[DFT-r2SCAN] cubic hafnium iridium beryllium silicide (Hf6Ir8Be8Si7) (Fm-3m): net magnetization = 0.00 μB per atom